| Compound | Symmetry | System | Method | Remark | net spin magnetization integrated over the cell [μB] | Largest single-site spin moment (m_max) [μB] |
|---|---|---|---|---|---|---|
| MgHgS2 | I-42d | As substituting for S, 1 in 16 | r²SCAN | doubtful | 0.111 | 0.042 |
| As4In7N2P | No. 44 | substitutional Sn impurity at the In site (Sn_In) (site 1 of 7), 7.14% Sn-doped | HSE | doubtful | 0.000 | 0.000 |